Simulation summary

A Sn atom (in C6H18N3Sn; bonded to 3 N, and to O of the surface) of the adsorbed product of the step O-H* + Sn(NMe2)4 → O-Sn(NMe2)3* + HNMe2 on (111) facet of In2O3 in the bixbyite structure, hydroxylated to 3.4 bridging OH per nm² (adsorbed at a surface density of 0.56 × 10¹⁴ per cm²) was studied in r2SCAN+rVV10 (remark: the product may have lower forms), where its shortest Sn–N bond equals 2.03 angstrom, its longest Sn–N bond equals 2.11 angstrom, its distance from adsorbate Sn to the bonded surface O atom equals 1.92 angstrom and its height z (z = 0 at the top heavy atom of the adsorbate-free surface) equals 1.6 angstrom.